## gas-phase loss of an Cl atom from YCl3(thf), giving YCl2(thf), thf: tetrahydrofuran
r2SCAN-D4//ωB97X-D3(BJ) results
remark: not checked against measurements
ΔE_diss(0 K): 5.63 eV

## gas-phase dissociation MgCp2(OH2) → MgCp2 + H2O
B2GP-PLYP-D3(BJ)//ωB97X-D3(BJ) results
remark: not checked against measurements
ΔE_diss(0 K): 0.23 eV

## WOF4 + AsH3 dissociation channel of the isolated WOF4(AsH3) molecule
CCSD(T)//ωB97X-D3(BJ) results
remark: not checked against measurements; some of this molecule's thresholds have a large triples correction
ΔE_diss(0 K): 0.37 eV

## gas-phase dissociation Mg(SiMe3)Cl → MgCl + SiMe3
B2GP-PLYP-D3(BJ)//ωB97X-D3(BJ) results
remark: not checked against measurements
ΔE_diss(0 K): 2.38 eV

## the gas-phase dissociation MgCp(NEt2) → Mg(NEt2) + Cp
B2GP-PLYP-D3(BJ)//ωB97X-D3(BJ) results
remark: not checked against measurements
ΔE_diss(0 K): 3.65 eV

## the gas-phase dissociation LaCl2(OtBu) → LaCl2 + OtBu
r2SCAN-D4//ωB97X-D3(BJ) results
remark: not checked against measurements
ΔE_diss(0 K): 4.86 eV

## gas-phase dissociation Co(NH2)(cod) → Co(NH2) + cod, cod: 1,5-cyclooctadiene
ωB97M-V//ωB97X-D3(BJ) results
remark: not checked against measurements; spin-contaminated
ΔE_diss(0 K): 1.85 eV

## gas-phase dissociation SiCpF3 → SiF3 + Cp
CCSD(T)//ωB97X-D3(BJ) results
remark: not checked against measurements
ΔE_diss(0 K): 3.55 eV